Calculated properties

La4Au3O4Cl [Amm2] / r2SCAN meta-GGA / formation energy: -2.65 eV per atom